Computed values

hybrid DFT (HSE06) gives a N atom occupying an O lattice site (N_O) in rhombohedral ILaNa2O6 in R-3, no. 148 (1 of 18 replaced) an a of 5.828 Å, a unit cell dimension c of 14.19 Å, a mean nearest-neighbor distance dNN of the dopant site of 1.951 Å and a ΔV_atom/V_atom of 0.881 %. DFT (r2SCAN) gives monoclinic AuI6Tl in C2/m, no. 12 an a of 17.04 Å, a length of lattice vector b of 4.712 Å, a unit cell dimension c of 9.869 Å, a crystal density of 5.673 g/cm3, a mean nearest-neighbour distance of 2.849 Å and a ∠(a, c) of the conventional cell of 120.8 degrees. DFT (r2SCAN) predicts that a Cu atom occupying a Zn lattice site (Cu_Zn) in CsCl-type ZnZr (1 of 16 replaced) has an a of 3.320 Å, an average nearest-neighbor distance at the 8-coordinate dopant site of 2.849 Å and a ΔV_atom/V_atom of -0.296 %. DFT (r2SCAN) gives Ge substituting for Sb in PtSbSe in P3m1 (1 in 9) an a of 3.912 Å, a unit cell dimension c of 4.985 Å, an average nearest-neighbor distance at the 3-coordinate dopant site of 2.419 Å and a ΔV_atom/V_atom of -0.196 %. DFT (r2SCAN) predicts that monoclinic AlAsB3P3 in Pm, no. 6 has an a of 5.680 Å, a length of lattice vector b of 3.384 Å and a unit cell dimension c of 5.961 Å. DFT (r2SCAN) predicts that a Ni atom occupying a Ge lattice site (Ni_Ge) in cubic Co7Ge6Zr4 in Im-3m, no. 229 (1 of 12 replaced) has an a of 7.809 Å, an average nearest-neighbor distance at the 5-coordinate dopant site of 2.483 Å and a ΔV_atom/V_atom of -0.649 %. DFT (r2SCAN) predicts that Hf substituting for Zr in ZrTe in P-6m2 (1 in 18) has an a of 3.801 Å, a unit cell dimension c of 3.870 Å, an average nearest-neighbor distance at the 6-coordinate dopant site of 2.914 Å and a ΔV_atom/V_atom of -0.182 %. DFT (r2SCAN) gives orthorhombic Cu2Zn3 in Fdd2, no. 43 an a of 8.717 Å, a length of lattice vector b of 12.37 Å and a unit cell dimension c of 4.745 Å. DFT (r2SCAN) gives a Fe substitutional (Fe_Ru) in hexagonal close-packed ruthenium metal (1 of 36 replaced) an a of 2.699 Å, a unit cell dimension c of 4.266 Å, an average nearest-neighbor distance at the 12-coordinate dopant site of 2.671 Å and a ΔV_atom/V_atom of -0.255 %. DFT (r2SCAN) gives Hf4MoGe3 in I4/mcm an a of 10.42 Å, a unit cell dimension c of 5.272 Å, a crystal density of 11.93 g/cm3, a mean nearest-neighbour distance of 2.710 Å and a shortest nearest-neighbor distance of 2.636 Å. DFT (r2SCAN) predicts that Ni substituting for Sn in chalcopyrite ZnSnAs2 in I-42d (1 in 8) has an a of 5.842 Å, a unit cell dimension c of 11.50 Å, an average nearest-neighbor distance at the 4-coordinate dopant site of 2.306 Å and a ΔV_atom/V_atom of -3.030 %. DFT (r2SCAN) gives a Ga atom occupying a Sn lattice site (Ga_Sn) in orthorhombic ordered Sn0.2Ge0.8 in Imma, no. 74 (1 of 6 replaced) an a of 4.119 Å, a length of lattice vector b of 4.091 Å, a unit cell dimension c of 29.39 Å, an average nearest-neighbor distance at the 4-coordinate dopant site of 2.457 Å and a ΔV_atom/V_atom of -1.684 %. DFT-PBEsol predicts that a Sn atom occupying an In lattice site (Sn_In) in tetragonal ordered In0.25Ga0.75 in P4mm, no. 99 (1 of 8 replaced) has an a of 4.163 Å, a unit cell dimension c of 4.579 Å, an average nearest-neighbor distance at the 12-coordinate dopant site of 3.063 Å and a ΔV_atom/V_atom of 0.112 %. DFT (r2SCAN) gives Zr substituting for Ta in KTaO3 in Pm-3m (1 in 8) an a of 4.015 Å, an average nearest-neighbor distance at the 6-coordinate dopant site of 2.077 Å and a ΔV_atom/V_atom of 1.858 %. DFT (r2SCAN) predicts that a Li atom occupying a Mn lattice site (Li_Mn) in L12 MnNi3 (1 of 8 replaced) has an a of 3.540 Å, an average nearest-neighbor distance at the 12-coordinate dopant site of 2.489 Å and a ΔV_atom/V_atom of -0.712 %. DFT (r2SCAN) predicts that Cd substituting for Ga (4-fold site) in La2Pd4Ga3Si in C222 (1 in 9) has an a of 6.142 Å, a length of lattice vector b of 6.396 Å, a unit cell dimension c of 9.937 Å, an average nearest-neighbor distance at the 4-coordinate dopant site of 2.649 Å and a ΔV_atom/V_atom of 1.090 %. DFT (r2SCAN) gives monoclinic Mn6N in C2/m, no. 12 an a of 4.417 Å, a length of lattice vector b of 7.650 Å and a unit cell dimension c of 4.062 Å. DFT (r2SCAN) predicts that Si5C3 in P3m1 has an a of 3.194 Å and a unit cell dimension c of 11.06 Å. DFT (r2SCAN) gives a Ga atom occupying an In lattice site (Ga_In) (site 6 of 7) in rhombohedral As2In7P2Sb3 in R3m, no. 160 (14.3% Ga-doped) an a of 4.370 Å, a unit cell dimension c of 75.13 Å, an average nearest-neighbor distance at the 4-coordinate dopant site of 2.595 Å and a ΔV_atom/V_atom of -2.957 %. DFT (r2SCAN) gives monoclinic Au6RhZr2 in C2/m, no. 12 an a of 13.21 Å, a length of lattice vector b of 3.829 Å, a unit cell dimension c of 6.884 Å, a crystal density of 15.20 g/cm3, a mean nearest-neighbour distance of 2.798 Å and a ∠(a, c) of the conventional cell of 113.0 degrees. DFT (r2SCAN) predicts that Ti2PtNi2 in P4/mbm has an a of 6.763 Å, a unit cell dimension c of 2.926 Å, a crystal density of 10.13 g/cm3, a mean nearest-neighbour distance of 2.454 Å and a shortest nearest-neighbor distance of 2.396 Å. DFT (r2SCAN) predicts that a 2D slab of S2Se2SnW has an a of 3.395 Å, a length of lattice vector b of 6.511 Å and a geometric thickness (center to center of the outermost atoms) of 3.216 Å. DFT (r2SCAN) gives an Al atom occupying a Zn lattice site (Al_Zn) (site 1 of 3) in monoclinic ordered Mg0.25Zn0.75S in Cm, no. 8 (1 of 12 replaced) an a of 14.28 Å, a length of lattice vector b of 3.871 Å, a unit cell dimension c of 6.730 Å, an average nearest-neighbor distance at the 4-coordinate dopant site of 2.299 Å and a ΔV_atom/V_atom of 0.783 %. DFT (r2SCAN) predicts that monoclinic Cd2MgO6Zn3 in Pm, no. 6 has an a of 5.721 Å, a length of lattice vector b of 3.313 Å and a unit cell dimension c of 8.333 Å.